We ran RPBE at r2SCAN's lattice on the hydrogen interstitial in monoclinic gallium oxide (charge +1, Cs symmetry, local vibrational mode: the highest of 3, mainly a stretch of O-H) (remark: rough, as the stretch pulls hard on its neighbours) and found that its harmonic wavenumber ν̃ is 1962 1/cm.
We ran r2SCAN+rVV10 on the band of the Si-H stretch of SiH3 bonded to O (2 modes per cell) at the reacting site after the step Hf-O-H* + SiH3(NiPr2) → Hf-O-SiH3* + HNiPr2 (earlier: HfCl4 binds at O-H and loses Cl as HCl, then H2O replaces the grafted group's Cl with OH, releasing HCl (three times)) on α-cristobalite SiO₂(101) slab bearing 4.9 single silanols (≡Si-OH) per square nanometer of surface (supercell cross-section 1.6 nm²) (remark: such values missed their lab check in r2SCAN+rVV10; the product may have lower forms) and found that its mean harmonic wavenumber weighted by IR intensity is 2221 1/cm, its anharmonicity-corrected wavenumber (Morse model) is 2146 1/cm and its harmonic frequency with H replaced by D is 1594 1/cm.
When the band of the bend of SiH bonded to Cl and two Si (the higher in wavenumber of 2 such; one mode per cell) at the reacting site before the step Cl* + H* → HCl(g) (with both atoms from the first of two neighbouring top atoms that aren't dimerised (SiH-Cl and GeH-H); each site atom also has an outer H) on otherwise H-covered Si(001)-2×1 (2.4 nm² cell) is calculated with r2SCAN+rVV10, the band position (harmonic approximation) is 772 1/cm and the harmonic frequency with H replaced by D is 563 1/cm.
When the band of the Si-H stretch of SiH bonded to Ge (mixed with the Ge-H stretch of GeH bonded to three Ge; one mode per cell) at the reacting site after the step SiH3* → SiH* + H2(g) (at two bonded surface atoms (Ge-SiH3 and Ge-H)) on otherwise hydrogen-covered germanium (110) face (supercell cross-section 1.4 nm²) is calculated with rev-vdW-DF2 (remark: the product may have lower forms), the band position (harmonic approximation) is 1986 1/cm.
When the band of the antisymmetric Si-N stretch of NH bonded to two Si (one mode per cell) at the reacting site after the step N-H* + SiMe3Cl → N-SiMe2Cl* + CH4 on β-Si₃N₄(0001) with 6.0 NH₂/nm² and 6.0 NH/nm² (supercell cross-section 1.5 nm²) is calculated with rev-vdW-DF2 (remark: such values missed their lab check in r2SCAN+rVV10; the product may have lower forms), the band position (harmonic approximation) is 983 1/cm.
We ran r2SCAN+rVV10 on a gain peak (mostly the antisymmetric deformation of CH3 bonded to N) in the infrared difference spectrum (after less before, reacting groups only, field normal to the surface, 20 cm-1 line width) of the step O-H* + SiMe2(NMe2)2 → O-SiMe2(NMe2)* + HNMe2 on hydroxylated α-Al₂O₃(0001) with a bridging OH density of 15.3 nm⁻² (supercell cross-section 1.4 nm²) (remark: such values missed their lab check in r2SCAN+rVV10; the product may have lower forms) and found that its band position (harmonic approximation) is 1506 1/cm.
When the band of the bend of OH bonded to two Hf (the higher in wavenumber of 2 such; 3 modes per cell) on OH-covered monoclinic HfO₂(1̄11) (2.3 terminal OH nm⁻², 2.3 bridging OH nm⁻², 2.3 H₂O nm⁻²) (supercell cross-section 1.3 nm²) is calculated with PBEsol (remark: such values missed their lab check in r2SCAN+rVV10), the mean harmonic wavenumber weighted by IR intensity is 946 1/cm.
We ran RPBE at r2SCAN's lattice on substitutional magnesium on the hafnium site next to the hydrogen interstitial in HZO (Pc, no. 7) (polar orthorhombic phase, Hf and Zr in alternate (001) planes, charge -1, C1 symmetry, local vibrational mode: the 2nd highest of 2, a bend or wag of H across its bond to O) and found that its harmonic wavenumber ν̃ is 861 1/cm.